First-principles data

r2SCAN on r2SCAN+rVV10 geometries predicts that an N atom (in C11H24N3Zr; bonded to 2 C and Zr; N-C 1.44 to 1.45 Å, N-Zr 2.02 Å) of reacted ZrCp(NMe2)3 (turned into C11H24N3Zr (with H from the slab, on O)) on hydroxylated anatase TiO2(001), with 4.7 terminal OH per nm² (coverage 0.78 per nm²) (remark: the real surface's full reconstruction is left out; other products may be lower) has a Bader charge of N (ground state) of -1.27 e, a Bader charge of N (with the core hole, counting its charge) of -1.19 e and an adsorbate's gain of Bader electrons with the core hole (which overstates the charge transfer) of 0.10.
DD-PBE0 on HSE06 geometries predicts that Bi on Hf's site in HfSiO4 (space group I41/amd) (charge 0, spin 1/2, about D2d symmetry, nucleus: Si with 4 O at 1.62 to 1.63 Å, 3.03 Å from the atom with the most spin, mean of 2 alike) has a net spin on the atom (in its Voronoi cell) of 0.004 electrons.
PBEsol on r2SCAN geometries gives Fe_Ta in tantalum disilicide (TaSi2) (space group P6222) a magnetic moment of Fe of 0 μB.
r²SCAN predicts that an O atom (bonded to 4 Zn; 3.06 Å from the defect) at interstitial H (charge -1; as H on metal; nearest metals Zn at 1.6 Å, Zn at 1.7 Å, Zn at 2.7 Å, In at 2.9 Å and Zn at 3.2 Å) in amorphous In-Zn oxide (In:Zn = 1:3) (remark: such values missed their lab check; a learned potential made the glass; usually not the lowest form at this charge; includes a lasting rearrangement of the glass; the sign means little, as η is near 1) has a quadrupole coupling C_Q of ¹⁷O of 1.27 MHz and a field-gradient asymmetry η of 0.90.
r²SCAN predicts that Cd_Zr in zirconium disilicide (ZrSi2) (space group Cmcm) (remark: not checked against measurements) has a solution energy (against bulk Cd and bulk Zr) of 4.76 eV.
ωB97M-V//ωB97X-D3(BJ) gives the homogeneous gas-phase protolytic reaction between MoO(OH)Cl3 and H2O producing MoO(OH)2Cl2 and HCl (remark: this method missed its lab check on activation energies) an activation enthalpy at 298 K (from separated reactants, singlet path) of -2.6 kJ/mol.
r²SCAN gives an In atom (with a share of the trapped electrons; neighbours O at 2.06, 2.14 and 2.17 Å; nearest metal In at 2.84 Å; 1.57 Å from the defect) at an O vacancy with one H 4.2 Å away (charge -1; as H on metal; the missing O was bonded to 2 In and 1 Zn; the metals nearest to the vacant site are In at 1.6 Å, In at 1.8 Å, Zn at 2.2 Å, Zn at 2.6 Å and In at 3.4 Å) in low-density non-crystalline InGaZnO4 (mass density 5.24 g/cm³) (remark: not checked against measurements; a learned potential made the glass; metals trap two of the electrons, and in HSE06 such forms are almost never as stable as charge +1; without the cell's charged background, about 0.2 eV higher per unit of positive charge; with the core hole its sign may differ) an initial-state In 1s binding-energy shift (relative to its element's mean in the defect-free film) of 0.14 eV and an initial-state In 1s binding-energy shift (relative to the same atom without the defect) of 0.38 eV.
r²SCAN predicts that an In atom (bonded to 5 O at 2.02 to 2.27 Å) in amorphous In-Ga-Zn-O (In:Ga:Zn = 10:1:1) (defect-free quenched configuration #6) (remark: such values missed their lab check, which had only other elements; a learned potential made the glass) has a quadrupole coupling C_Q of ¹¹⁵In of -108 MHz and a field-gradient asymmetry η of 0.74.
ωB97M-V//ωB97X-D3(BJ) predicts that the gas-phase ligand exchange AlH(CH3CH(CH3)O)(CH3) + SiH4 → AlH2(CH3CH(CH3)O) + SiH3CH3 has a Eckart tunneling factor at the highest transition state (100 °C) of 1.1, a Eckart tunneling factor at the highest transition state (200 °C) of 1.1, a Eckart tunneling factor at the highest transition state (300 °C) of 1 and a Eckart tunneling factor at the highest transition state (400 °C) of 1.
rev-vdW-DF2 predicts that CH3 on Ru(0001) with 3.1 Me-amd nm⁻² preadsorbed (1.59 nm² cell, Me-amd: N,N'-dimethylacetamidinate) has a shortest bond from adsorbate C to surface Ru of 2.25 Å and a longest C-H bond length within the adsorbate of 1.13 Å.
finite-field PBEsol predicts that those unreacted O-H bonds that were held in place (1 per cell) around the step O-MoOCl3* + NH3 → O-MoOCl2(NH2)* + HCl (earlier: MoOCl4 binds at O-H and loses Cl as HCl) on α-cristobalite SiO2(101) with 4.9 single silanols per nm² (1.6 nm² cell) (remark: not checked against measurements; each bond is taken as a local mode) has a summed infrared intensity of their stretches (before the step, field normal to the surface) of 2 km/mol.
HSE06 predicts that an O vacancy near the amorphous SiO2/β-Ga2O3(-201) interface (3.8 Å from interface 2 on the β-Ga2O3 side, 3-fold Ga-coordinated site) (remark: one site in one model) has a net spin moment (charge state 0) of 0.00 μB and a shortest distance across the vacancy, Ga-Ga (charge state 0) of 2.50 Å.